zirconium(IV) oxide in No. 137, tetragonal structure, in tension along [001], other stresses relaxed by r2SCAN (remark: past the first instability in r2SCAN) -> ε_trans along [100] at ε_axial = +20% -1.3 %, ε_trans along [100] at ε_axial = +22.5% -1.4 %
gaseous AuMe(N2), name: (dinitrogen)(methyl)gold by PBE0-D3(BJ)//ωB97X-D3(BJ) (remark: not checked against measurements) -> IP_vert 9.27 eV, adiabatic ionization potential 9.15 eV, adiabatic electron affinity 0.16 eV, anion VDE 0.86 eV
NH(ads) on Ir(211) by optB88-vdW//rev-vdW-DF2 (remark: the same calculation in rev-vdW-DF2 missed its lab check) -> ΔE_form (ref. NH3(g) and H2(g)) -0.43 eV
amorphous SiO2 with 4.1 OH per 100 Å² of surface, reaction Ru(chd)(CO)3 → Ru(chd)(CO)2* + CO (Ru(chd)(CO)3 = tricarbonyl(1,3-cyclohexadiene)ruthenium) at a full inhibitor layer of (dimethylamino)trimethylsilane (bound by SiMe3(NMe2) + H* → SiC3H9* + C2H7N; 2.8 per nm²), less one molecule per cell,, 1.45 nm² cell, gas at 10 Pa by transition-state theory on ωB97M-V//r²SCAN+rVV10 (remark: not checked against measurements; a product has no bond to the surface, and might desorb; one patch of a glass that a learned potential made; the slab has a lower form; with estimated vibrations) -> log10 of net reaction events per site per second at 150 °C, disregarding competing reactions -9.9, log10 of net reaction events per site per second at 250 °C, disregarding competing reactions -8.1, log10 of net reaction events per site per second at 350 °C, disregarding competing reactions -6.8
surface-hydroxylated α-Al2O3(0001) with both non-bridging (5.1 nm⁻²) and bridging (5.1 nm⁻²) OH, band of the antisymmetric Al-O stretch of OH bonded to three Al (mixed with the skeletal bend at OH bonded to three Al; bend of OH bonded to Al; 7 modes per cell), 1.4 nm² cell by r²SCAN+rVV10 (remark: not checked against measurements) -> per-cell infrared absorption intensity for light polarized normal to the surface 0.0 km/mol
monoclinic HfO2 in P21/c, Zr on Hf's site, neutral, 1e20 defects/cm³ by r²SCAN + T-matrix and Boltzmann transport (remark: this method missed its lab check; the host's anharmonic force constants fit less well than usual) -> average phonon-defect scattering rate at 1.5 THz 0.28 ns⁻¹, average phonon-defect scattering rate at 2 THz 0.90 ns⁻¹, average phonon-defect scattering rate at 3 THz 5.9 ns⁻¹, average phonon-defect scattering rate at 4 THz 24 ns⁻¹, average phonon-defect scattering rate at 6 THz 38 ns⁻¹, average phonon-defect scattering rate at 8 THz 49 ns⁻¹
(0001) surface of titanium carrying 3.4 Br per nm² on the terrace, etch step *TiBr + *Br → TiBr2(g) (the Ti is an adatom, and takes Br from the terrace), 1.19 nm² cell by r²SCAN+rVV10 (remark: not checked against measurements; a higher saddle may lie on the way; r2SCAN+rVV10's magnetism here may be an artefact; the open-shell product is less sure) -> effective barrier including desorption, defined as the largest rise from any state to a later state 4.74 eV
cation–anion codoped Pca2₁ ZrO2 (Nb on 3.12% of cation sites, N on 1.56% of anion sites), stress-free, one quasi-random Zr31NbO63N cell by r²SCAN+rVV10 -> crystallographic density 6.045 g/cm³, effective infrared-active mode frequency 306 cm⁻¹
amorphous In-Ga-Zn oxide (In:Ga:Zn = 2:1:3), In atom (bonded to 6 O at 2.11 to 2.46 Å), defect-free, quenched sample 1 by LAK on r²SCAN geometries (remark: such values missed their lab check, which had only other elements; a learned potential made the glass) -> quadrupole coupling constant C_Q of ¹¹⁵In -132 MHz
decomposition of adsorbed CHCO to adsorbed CH and adsorbed CO on the Co(0001) surface by optB88-vdW//rev-vdW-DF2 (remark: not checked against measurements) -> reaction energy at infinite separation of the adsorbed species -0.53 eV
Mo-doped polar orthorhombic (Pca2_1) ZrO2 with Mo on 6.25% of the cation sites and compensating vacancies on 3.12% of the cation sites, stress-free, one quasi-random Zr29Mo2O64 cell by r2SCAN (remark: not checked against measurements) -> Hill-averaged bulk modulus 155 GPa, arithmetic mean of the Voigt and Reuss shear moduli 89 GPa
gaseous TaOCl, name: chlorooxotantalum by ωB97M-V//ωB97X-D3(BJ) (remark: a ground state's spin is unsure; spin-contaminated; lacks the spin-orbit correction) -> singlet-to-triplet electronic energy change 0.08 eV
the reaction Mo(NH2)Cl2* → Mo(HCl)(NH)Cl* on Mo/N-terminated β-Mo2N(001) by RPBE//rev-vdW-DF2 (remark: only an estimate, as no saddle converged) -> barrier height from the adsorbed reactant to the transition state 2.19 eV
Si3Ge (P-4m2) with Sn on 12.5% of the Ge sites (1.5×10²¹ cm⁻³), ordered alloy, periodic array of neutral dopants, at the undoped r2SCAN lattice, no spin-orbit coupling by TASK on r²SCAN geometries (remark: not checked against measurements) -> number of free charge carriers in the host bands per impurity atom 0.00
amorphous indium gallium zinc oxide with an atomic ratio of In:Ga:Zn = 1:3:2, O atom (bonded to 1 Ga and 3 Zn; to 1 Ga and 2 Zn without the defect; 3.81 Å from the defect) at an O vacancy holding one H (charge +1; as H on metal; the missing O was bonded to 1 Ga and 3 Zn; nearest metals Ga at 1.7 Å, Zn at 2.1 Å, Zn at 2.1 Å, Zn at 2.3 Å and Ga at 3.0 Å) by r2SCAN (remark: not checked against measurements; a learned potential made the glass; without the cell's charged background, about 0.2 eV higher per unit of positive charge; with the core hole its sign may differ) -> initial-state ΔBE(O 1s) vs. the O mean in the defect-free film -0.10 eV, ΔEB(O 1s, initial state) with respect to the same site in the defect-free cell 0.19 eV
SiGe (F-43m) with B on 1.56% of the Ge sites (3.7×10²⁰ cm⁻³), ordered alloy, periodic array of neutral dopants, at the undoped r2SCAN lattice, no spin-orbit coupling by LAK on r²SCAN geometries (remark: the same calculation in HSE06 missed its lab check) -> calculated change in Eg with doping (host-like valence edge to host-like conduction edge) -0.011 eV